First-principles data

trigonal Fe₈Mo₃Nb (P3m1), Ni_Fe defect (site 4 of 4), 1 in 24
functional: r²SCAN
remark: doubtful
substitutional energy: -0.05 eV

δ-Ni₂Al₃, Li_Al defect (6-fold site), 1 in 18
functional: HSE06
substitutional energy: 1.67 eV

CuPt-ordered In₂PAs, Ga_In defect (next to 3 As and 1 P), 1 in 14
functional: PBEsol+D3
remark: doubtful: it includes the strain energy of another functional's geometry
substitutional energy: -0.28 eV

monoclinic Sn₂SrBaSe₄ (P2/m), I_Se defect (next to 1 Ba, 3 Sn and 2 Sr), 1 in 16
functional: PBEsol
substitutional energy: 0.74 eV